First-principles data

MnFePtNi [Pmmm, no. 47], (001) in-plane biaxial strain of +1.2% | DFT-LDA | magnetic moment per atom: 0.00 μ_B/atom